When a surface Ni atom (bonded to 4 Si, and to C of the adsorbate; 0.3 Å above the adsorbate-free surface's top heavy atom) beside reacted Cr(CO)6 (split into C5CrO5 (on Ni and Si) and CO (on Ni)) on clean (010)-oriented NiSi surface (Pnma convention, b shorter than a and c) (adsorbate coverage of 0.89 per nm²) is calculated with RPBE ΔSCF on r2SCAN+rVV10 geometries (remark: its lab check passed, but had no case like this; the thin slab distorts; the surface is metastable, as it has a lower form; its calibration, in a metal, may not carry over; other products may be lower), the core-level Ni 2p3/2 binding energy (from the Fermi level, calibrated to one measured line) is 853.29 eV.

When a surface Ni atom (bonded to 6 Al and 4 Ni, and to Mo of the adsorbate; 0.3 Å below the adsorbate-free surface's top heavy atom) beside intact adsorbed MoO2Cl2 on pristine NiAl(110) (adsorbate coverage of 1.08 per nm²) is calculated with PBEsol ΔSCF on r2SCAN+rVV10 geometries (remark: its lab check passed, but had no case like this), the core-level Ni 2p3/2 binding energy (from the Fermi level, calibrated to one measured line) is 853.37 eV and the core-level Ni 2p3/2 binding-energy shift (relative to the substrate's own line) is 0.50 eV.